First-principles data

Co3Rh (space group P21/m, #11), (100) biaxial strain, ε = -1.5% / SevenNet-l3i5 (machine-learned potential) / volume per atom: 11.8 A^3/atom
ZnCd7S8 (space group P3m1, #156), (11-20) biaxial strain, ε = +0.8% / PET-OMat-S (machine-learned potential) / volume per atom: 25.6 A^3/atom
Zn5CdS6 (space group Cm, #8), (100) biaxial strain, ε = +1.6% / PET-OMat-S (machine-learned potential) / volume per atom: 21.5 A^3/atom
Al2InP3 (space group P3m1, #156), (0001) biaxial strain, ε = -3.6% / PET-OMAD-S (machine-learned potential) / volume per atom: 20.9 A^3/atom